| Compound | Space group | System | Theory | Remark | Result |
|---|---|---|---|---|---|
| aqueous conversion of [Si(C6H6O7)(OH)2(H2O)] (trigonal bipyramidal, singlet, ligand bound by 1 alcohol O and 1 carboxyl O, protonated at carboxyl O ×2) to [Si(C6H7O7)(OH)3] (tetrahedral, singlet, ligand bound by 1 alcohol O, protonated at carboxyl O ×3) | - | balanced by liquid water; ligand, in any protonation state: citrate | LC-ωPBE-D3(BJ)/SMD//B3LYP-D4 with no outer waters | not checked against measurements | standard Gibbs energy change (ΔG°, 25 °C) 7.3 kJ mol⁻¹ |
| clean (0001) facet of Ru | - | reaction Ru(EtCp)2 → C14H17Ru* + H* (by C-H scission; Ru(EtCp)2 = bis(ethylcyclopentadienyl)ruthenium) at a full inhibitor layer of bis(dimethylamino)dimethylsilane (bound by SiMe2(NMe2)2 → SiC6H17N2* + ½ H2; 1.9 per nm²), less one molecule per cell,, 1.57 nm² cell | rev-vdW-DF2//r²SCAN+rVV10 | not checked against measurements | adsorbed-product state energy with respect to the isolated reactants -0.75 eV |
| InGaZnO4 quenched into the amorphous state at 3 K ps⁻¹ | - | Ga atom (bonded to 4 O; 3.30 Å from the defect) at interstitial H (charge -1; as H on metal; nearest metals Zn at 1.7 Å, Ga at 1.8 Å, Ga at 3.0 Å, Zn at 3.3 Å and Ga at 3.3 Å) | HSE06 on r²SCAN geometries | such values missed their lab check; a learned potential made the glass; usually not the lowest form at this charge; includes a lasting rearrangement of the glass | NQCC C_Q for Ga-71 10.8 MHz |
| isolated C⁰–Sr⁰ atom pair | - | lowest electronic state found, relative to the separate atoms | scalar-relativistic r²SCAN | not checked against measurements | interatomic potential energy U(r) at r = 0.125 Å 10662.5 eV; interatomic potential energy U(r) at r = 0.15 Å 7688.4 eV; interatomic potential energy U(r) at r = 0.2 Å 4458.2 eV; interatomic potential energy U(r) at r = 0.25 Å 2886.8 eV; interatomic potential energy U(r) at r = 0.3 Å 1959.9 eV; interatomic potential energy U(r) at r = 0.35 Å 1350.1 eV |
| CH3* + O* -> CH2* + OH* on Mo (321) | - | - | optB88-vdW//rev-vdW-DF2 | not checked against measurements | reaction energy at infinite separation of the adsorbed species 0.76 eV |
| isolated Zr⁰–Mo⁰ atom pair | - | lowest electronic state found, relative to the separate atoms | scalar-relativistic LDA | not checked against measurements | interatomic potential energy U(r) at r = 0.7 Å 815.0 eV; interatomic potential energy U(r) at r = 0.8 Å 497.2 eV; interatomic potential energy U(r) at r = 0.9 Å 299.9 eV; interatomic potential energy U(r) at r = 1 Å 179.1 eV; interatomic potential energy U(r) at r = 1.1 Å 106.4 eV; interatomic potential energy U(r) at r = 1.2 Å 62.20 eV |
| 4H-SiC | P63mc | Cu on C's site, 4H polytype, quasi-cubic (k) C site, neutral, 3 unpaired electrons, 1e20 defects/cm³ | r²SCAN + T-matrix and Boltzmann transport | this method missed its lab check; leaves out scattering by the defect's spin or reorientation | mean defect scattering rate of 2 THz phonons 0.65 ns⁻¹; mean defect scattering rate of 3 THz phonons 8.3 ns⁻¹; mean defect scattering rate of 4 THz phonons 380 ns⁻¹; mean defect scattering rate of 6 THz phonons 67 ns⁻¹; mean defect scattering rate of 8 THz phonons 97 ns⁻¹; mean defect scattering rate of 12 THz phonons 120 ns⁻¹ |
| alpha-Al2O3 | R-3c | N migration by the interstitial mechanism, path: the lowest for long-range travel, charge -3 | DFT-PBEsol | not checked against measurements | lowest principal value of the elastic dipole difference, saddle point minus orientation-averaged ground state (positive = expansive) -5.8 eV; ΔP_2 (ΔP_1 ≤ ΔP_2 ≤ ΔP_3), principal values of the saddle-point elastic dipole minus the orientation-averaged ground-state dipole, positive = expansive 1.6 eV; max. principal value of the migration dipole tensor, transition state minus orientational average of the ground state (> 0 for expansion) 10.6 eV |
| rutile TiO2 with 2 Al for Ti and 1 O vacancy in 16 formula units | - | lowest arrangement found, (100) film at +2% biaxial strain, space group P1, the ideal rutile cell's axes, single domain at 0 K and fixed strain | DFT-PBEsol | the same calculation in r2SCAN+rVV10 missed its lab check; the rutile cell can't hold a distortion that may lower it; the cell is polar, so this may be a frozen ferroelectric's response; undoped rutile TiO2 comes out much too soft | large-signal out-of-plane permittivity over ±1 MV/cm 77.6; out-of-plane ΔP at 1 MV/cm (stiffer polarity) 6.75 μC/cm2; stored energy density U (E = 1 MV/cm, out of plane, stiffer polarity) 3.37 J/cm³ |
| aqueous cleavage of the Sb-O bond of Sb(OH)2-OSb(OH)2 (a cluster model of the native oxide of a III-V compound of Sb) by H2O2 (keeping its O-O bond) | - | 3 further explicit waters, etchant at 1 mol/L, associative path | ωB97M-V/SMD//B3LYP-D4 | this method missed its lab check; no saddle was found, so a constrained structure stands in for it | free energy of the second transition state (Sb–O bond breaking) relative to the isolated reactants at 25 °C 37.7 kJ mol⁻¹ |
| titanium | No. 194 | close-packed ledges of alternating A and B character on the (0001) surface plane, unreconstructed, one layer high, from the vicinal (01-16) surface with terraces 7.5 Å wide, mean of two alternating steps | LDA on rescaled PBEsol geometries | the same calculation in r2SCAN+rVV10 missed its lab check | ledge formation energy per edge repeat unit 265 meV; formation energy per unit length of step edge 92.4 meV/Å |
| the reaction TiCl4(g) + 13/3 Al(CH3)3(g) + 13/2 H2(g) → Al3Ti(s) + 4/3 AlCl3(g) + 13 CH4(g) | - | - | ωB97M-V with measured sublimation enthalpies and rev-vdW-DF2's formation energy of the solid | this method missed its lab check | Δ_rH(298 K) -9.29 eV |
| freestanding (10-10)-oriented film of wurtzite ZnO (P63mc, 6 cation layers thick) | - | 2×1 cell, with 1 × (O replaced by 2 F) on each face per 34 Å² cell | r²SCAN+rVV10 | not checked against measurements; the k-mesh can miss a band edge | mean electron affinity χ of the two faces, referenced to the bulk conduction band minimum 5.88 eV |
| the gas-phase dissociation BMeI⁺ → BI⁺ + CH3 | - | - | ωB97M-V//ωB97X-D3(BJ) | not checked against measurements | dissociation energy D_0 5.85 eV |
| cubic diamond (carbon) | - | substitutional Hg (HgC), net spin 2 μB at charge 0 and 1 μB at charge -1 | DFT-HSE06 | the spin is unsure; such energies were too low in their lab check | vertical luminescence energy for conduction-band electron capture, initial defect charge 0 2.42 eV; vertical optical transition energy for electron ionization at q = -1 2.70 eV; vertical emission energy for radiative capture of a hole by the defect in charge state -1 2.60 eV; vertical excitation energy from the VBM to the defect level, initial charge state 0 2.87 eV |
| dissociative electron capture by gaseous ReO3(OH) to give ReO2(OH)⁻ and atomic oxygen | - | - | CCSD(T)//ωB97X-D3(BJ) | not checked against measurements; a large triples correction | E_th (thermochemical, 0 K) 4.05 eV |